Simulation summary

Q: What does r²SCAN give for YNi2Si (Pnma)?
A: The ρ is 6.48 g/cm3, the decomposition energy ΔE_d (compound minus competing phases) is -1 meV atom⁻¹, the E_coh is 5.23 eV atom⁻¹ and the DOS(E_F) is 0.45 per eV per atom.